First-principles data

| formula | symmetry | case | method | remark | result |
|---|---|---|---|---|---|
| F on O's site in amorphous In-Ga oxide (In:Ga = 2:1) | - | at an O site originally bonded to Ga at 1.92 Å, Ga at 1.94 Å, In at 2.06 Å | HISS | a learned potential made the glass; not checked against measurements; one site in one model; includes a lasting rearrangement of the glass | ΔE for filling V_O with ½F2 (q = 0 → +1, EF = E_CBM, negative if favorable) -4.32 eV; ΔE for filling V_O with ½F2 (q = +2 → +1, EF = E_CBM, negative if favorable) -4.16 eV |
| α-gallia | R-3c, No. 167 | interstitial Fe, charge +2, 4 unpaired electrons, no free-carrier scattering, 1e20 defects/cm³, averaged over directions | PBEsol (partly with r2SCAN force constants) + T-matrix and Boltzmann transport | the same calculation in r2SCAN missed its lab check on dopants that give free carriers; the defect's scattering is probably a little low; leaves out scattering by the defect's spin or reorientation | κ_lat(200 K) 17.2 W/(m K); κ_lat(400 K) 8.86 W/(m K); κ_lat(600 K) 6.18 W/(m K) |
| B3 aluminium antimonide | - | C-on-Al substitution | r2SCAN+rVV10 with HSE06 band edges | this method missed its lab check on levels | ZPL energy for electron capture by the +1 charge state 1.07 eV |
| wurtzite zinc(II) oxide | P6_3mc, No. 186 | Zn vacancy next to an In-on-Zn substitution, charge +1, spin 1, about Cs symmetry, nucleus: Zn with 4 O at 1.94 to 2.00 Å, 2.0 Å from the atom with the most spin, mean of 2 alike, the higher in isotropic coupling's size of 2 such | PBEsol on HSE06 geometries | the isotropic part lacks core polarization | isotropic hyperfine coupling constant of ⁶⁷Zn -7.95 MHz; ⁶⁷Zn anisotropic hyperfine constant b (A∥ = a + 2b) -1.14 MHz |